First-principles data

Task: estimate the r²SCAN result for MnCrO3 (space group Pbcn, orthorhombic).
Answer: volume per atom 10 Å³ per atom

Task: estimate the r²SCAN result for TiCo2PtH (space group P4/mmm).
Answer: density 11.36 g/cc, cohesion energy 4.73 eV/atom and DOS at E_F 0.24 per eV per atom

Task: estimate the r²SCAN result for MnCoCuSn (space group F-43m, cubic).
Answer: volume per atom 14 Å³ per atom

Task: estimate the r²SCAN+rVV10 result for Bi2HgTe4 (space group P63mc).
Answer: magnetization M 0.0 μ_B/atom

Q: What does r²SCAN+rVV10 give for germylrubidium (RbGeH3) (space group Pnma, orthorhombic)?
A: The ΔE_f is -0.2 eV/atom.

Task: estimate the r²SCAN, of the electrons alone, at long wavelengths result for Ba2TaO3N (space group Cmcm, orthorhombic).
Answer: RI 2.306 and birefringence magnitude 0.371

Q: What does a learned potential give for Li3Al3Se4S2 (space group Pna21, orthorhombic) (pair: S Se)?
A: The lowest two-atom swap energy from a machine-learned potential (MLIP-relaxed cells, no DFT relaxation) is 0.00 eV and the MLIP energy of the most stable alternative ordering relative to the crystal (smallest cells, or any cell if clearly below the crystal, relaxed with the MLIP but not DFT) is -1 meV/atom.

Q: What does r²SCAN+U give for Nd2CoMnO6 (space group P21/m, monoclinic) (remark: 4f moments left out)?
A: The largest site-resolved magnetic moment is 2.92 μB, the μ_0M_s is 0.60 T, the absolute spin polarisation at the Fermi level is 100 % and the energetic preference for ferromagnetism over the lowest-lying alternative ordering is 8 meV per magnetic atom.

Task: estimate the r²SCAN+U result for Mn2GeO4 (space group I-4).
Answer: density 4.10 g/cc
Experimentally, Mn2GeO4 (high-pressure form, orthorhombic, Pbam) has a density of 5.69 g/cm³ (X-ray density, X-ray diffraction).

Q: What does r²SCAN+U give for Cr2VO6 (space group Cm)?
A: The magnetization M is 0.6 μ_B/atom.

Task: estimate the GGA-PBE result for Pb2LuNbO6 (space group R3, rhombohedral) (compare: mixture).
Answer: PBE-optimized volume 14.75 Å³ per atom and formation energy ΔE_f at the Perdew–Burke–Ernzerhof level -2.284 eV/atom

Q: What does r²SCAN+rVV10 give for Zr4P3 (space group R-3m, rhombohedral)?
A: The density is 5.49 g/cc, the cohesion energy is 6.20 eV/atom and the DOS at E_F is 0.501 per eV per atom.

Task: estimate the HSE result for BaTaCN (space group P4/nmm, tetragonal).
Answer: calculated bandgap energy 0.0 eV

Q: What does DFT-LDA give for sodium pyrosilicate (Na6Si2O7) (space group P1, triclinic)?
A: The ΔE_f is -2.4 eV/atom.
Measurements on Na6Si2O7 (phase not stated) find a formation enthalpy of -2.5095 eV/atom (298 K).

Task: estimate the r²SCANh result for Cs2ZnSiO4 (space group Imm2).
Answer: magnetization M 0.0 μ_B/atom

Task: estimate the r²SCAN+D4 result for YAc3Te6 (space group R-3c).
Answer: magnetization M 0.0 μ_B/atom

Q: What does a learned potential, on a structure that the potential relaxed and DFT didn't give for BaBiWPO8 (space group I-4)?
A: The V_MLIP (MLIP-relaxed geometry, not DFT-relaxed) is 15.21 Å³ per atom, the E_f (MLIP energy and geometry, not DFT-relaxed) is -2.282 eV/atom and the MLP-predicted formation energy with respect to competing phases for a structure relaxed by the MLP only, without DFT is 196 meV/atom.

Task: estimate the vdW-DF3-opt2 result for magnesium tellurite (MgTeO3) (space group R-3, rhombohedral).
Answer: calculated bandgap energy 3.1 eV

Q: What does r²SCAN give for Li4Ni2Pt3Ge (space group R-3m)?
A: The shear modulus is 61 GPa and the Young modulus is 157 GPa.

Q: What does HSE give for BeP2O4F4 (space group I4122, tetragonal)?
A: The calculated bandgap energy is 8.2 eV.

Q: What does r²SCAN give for SmYSb (space group I4/mmm)?
A: The volume per atom is 29 Å³ per atom.

Task: estimate the r²SCAN result for LuMn6Sn6 (space group P6/mmm, hexagonal).
Answer: ΔE_f -0.2 eV/atom

Task: estimate the GGA-PBE result for Mg5Be2B12 (space group R-3m, rhombohedral).
Answer: volume per atom 9 Å³ per atom

Task: estimate the HSE result for CuPt-ordered InGaP2 (space group R3m).
Answer: calculated min. direct gap 1.54 eV
Measurements on it find a band gap of 1.85 eV (CuPt-ordered, 298 K, ordered alloy, smallest gap observed).